DFT results

At the HSE06 with spin–orbit coupling level, the Zn₀.₉₃₇₅Cd₀.₀₆₂₅S₀.₆₂₅Te₀.₃₇₅/HgZnSe (Hg fraction 0.0625) interface, coherently strained to (001)-oriented GaAs shows a barrier height for electrons going from Zn₀.₉₃₇₅Cd₀.₀₆₂₅S₀.₆₂₅Te₀.₃₇₅ to Hg₀.₀₆₂₅Zn₀.₉₃₇₅Se of -0.262 eV, a barrier height for holes going from Zn₀.₉₃₇₅Cd₀.₀₆₂₅S₀.₆₂₅Te₀.₃₇₅ to Hg₀.₀₆₂₅Zn₀.₉₃₇₅Se of 0.375 eV, a calculated bandgap of Zn₀.₉₃₇₅Cd₀.₀₆₂₅S₀.₆₂₅Te₀.₃₇₅ of 1.960 eV and a calculated bandgap of Hg₀.₀₆₂₅Zn₀.₉₃₇₅Se of 2.073 eV.
At the r2SCAN+rVV10 level, PdSb₂ (100) (Pa3̄) with a TaN (100) (Fm3̄m) overlayer shows a work of interfacial separation of 1.20 J m-2, a minimum distance across the interface d_min of 2.90 angstrom and a Φ(TaN) − Φ(PdSb₂) of -1.50 eV.
At the r2SCAN with hybrid band edges level, a-Sr₀.₅Ti₀.₅O₀.₉₁N₀.₃₉ on GaN (remark: a learned potential made the glass; this method failed a lab check: barrier for electrons) shows a conduction band discontinuity (Sr₀.₅Ti₀.₅O₀.₉₁N₀.₃₉ relative to GaN) of 1.273 eV.
According to r2SCAN+rVV10 with HSE06 band edges, an Os (0001) coating on MgO (110) has a ΦBn of 3.08 eV.
At the r2SCAN+rVV10 level, LaSeF (101̄0) (P6₃/mmc) with a LaH₂ (110) (Fm3̄m) overlayer (remark: this method failed a lab check: work of separation) shows a work of interfacial separation of 0.81 J m-2.
According to r2SCAN+rVV10 with HSE06 band edges, Ni₂Si (100) (Pnma)/CdS (112̄0) (P6₃mc) (remark: this method failed a lab check: a barrier's change between two metals on one substrate) has a ΦBn of 0.24 eV and a ΦBp of 1.95 eV.
At the r2SCAN+rVV10 level, an In (101) coating on W₅Si₃ (101) shows a work of separation (WoS) of 2.26 J m-2, a work of adhesion Wad (at most 2γ_metal) of 1.03 J m-2, a contact angle (CA) of 0 degrees and an interfacial spacing d of 1.98 angstrom.
According to r2SCAN+rVV10, CuBS₂ (101) (I4̄2d) with a Mg (101̄0) (P6₃/mmc) overlayer has a minimum distance across the interface d_min of 2.41 angstrom and an interface dipole potential of -0.56 eV.
According to r2SCAN+rVV10, CdZnTe₂ (001) (P4̄m2) [zincblende (100)] with a ZrN (100) (Fm3̄m) overlayer (remark: this method failed a lab check: work of separation) has a work of interfacial separation of 0.99 J m-2.
At the r2SCAN with hybrid band edges level, amorphous Hf0.7Al0.3O1.35N0.34 on GaN (remark: a learned potential made the glass; this method failed a lab check: barrier for electrons) shows a conduction band discontinuity (Hf₀.₇Al₀.₃O₁.₃₅N₀.₃₄ relative to GaN) of 1.656 eV.
According to r2SCAN+rVV10, InSb (110) (F4̄3m) with a BAs (110) (F4̄3m) overlayer has a work of interfacial separation of 1.05 J m-2, a minimum distance across the interface d_min of 2.28 angstrom and an interface dipole potential of 0.79 eV.
At the r2SCAN+rVV10 with HSE06 band edges level, Rh₂P (110) (Fm3̄m)/CaZrO₃ (100) (Pnma) (remark: this method failed a lab check: a barrier's change between two metals on one substrate) shows a ΦBn of 2.36 eV and a ΦBp of 3.27 eV.
According to HSE06 with spin–orbit coupling, the In₀.₃₁₂₅Al₀.₆₂₅Ga₀.₀₆₂₅As₀.₆₂₅P₀.₃₇₅/GaAs interface, coherently strained to (001)-oriented GaAs has a barrier height for electrons going from In₀.₃₁₂₅Al₀.₆₂₅Ga₀.₀₆₂₅As₀.₆₂₅P₀.₃₇₅ to GaAs of -0.182 eV, a barrier height for holes going from In₀.₃₁₂₅Al₀.₆₂₅Ga₀.₀₆₂₅As₀.₆₂₅P₀.₃₇₅ to GaAs of -0.451 eV, a calculated bandgap of In₀.₃₁₂₅Al₀.₆₂₅Ga₀.₀₆₂₅As₀.₆₂₅P₀.₃₇₅ of 1.937 eV and a calculated bandgap of GaAs of 1.304 eV.
At the r2SCAN+rVV10 with HSE06 band edges level, I4/mmm Rb2CaH4(001) on F-43m InSb(110) shows a barrier height for holes going from Rb₂CaH₄ to InSb of -0.66 eV and a barrier height for electrons going from InSb to Rb₂CaH₄ of 3.68 eV.
According to r2SCAN+rVV10, F-43m ZnTe(100) on Fm-3m RbH(100) has a work of interfacial separation of 0.74 J m-2, a minimum distance across the interface d_min of 1.68 angstrom and an interface dipole potential of 2.77 eV.
At the r2SCAN+rVV10 level, CdSnAs₂ (110) (I4̄2d) with a ZrSiSe (001) (P4/nmm) overlayer shows a minimum distance across the interface d_min of 3.30 angstrom and an interface dipole potential of 0.09 eV.